Sn3SeS5 [P3m1] was studied in GLLB-SC, where its calculated direct gap Eg,dir equals 2.168 eV. Within r²SCAN, CaSc2ZrO6 (calcium scandium zirconium oxide) [R3] ([11-20]–[0001] shear strain: +2.4%) is found to have a calculated direct gap Eg,dir of 4.950 eV.